Computed values

At the HSE06+BSE level, orthorhombic AlB2N3 in Imm2, #44 (-1% equibiaxial strain in (010)) shows a refractive index n at 589 nm with electron-hole interaction of 2.193.
According to HSE06+BSE, K2ZrTeO6 in Fm-3m has a refractive index n at 589 nm with electron-hole interaction of 2.031.